DFT results

According to r2SCAN+rVV10, Cu2HgSnTe4 (I-42m) has a shear modulus μ of 20 GPa and a modulus of elasticity of 54 GPa.

At the r²SCAN level, Sr2ThIr8PbGe2Si6 (P4/mmm) shows a shear modulus μ of 81 GPa and a modulus of elasticity of 199 GPa.

At the r²SCAN level, BiY$_3$O$_6$ (R$\bar{3}$) shows a shear modulus μ of 55 GPa and a modulus of elasticity of 141 GPa.

At the r²SCAN level, GaAc$_2$LaN$_3$ (P2$_1$) shows a shear modulus μ of 51 GPa and a modulus of elasticity of 131 GPa.

According to r2SCAN+rVV10, francium oxide (Fd$\bar{3}$m) has a shear modulus μ of 8 GPa and a modulus of elasticity of 21 GPa.

At the r²SCAN level, Bi2MgO6 (P321) shows a shear modulus μ of 77 GPa and a modulus of elasticity of 197 GPa.

At the r²SCAN level, WMo35N19 (Cm) shows a shear modulus μ of 149 GPa and a modulus of elasticity of 386 GPa.

At the r²SCAN level, Re$_2$W$_9$N$_{18}$ (P$\bar{6}$2m) shows a shear modulus μ of 186 GPa and a modulus of elasticity of 456 GPa.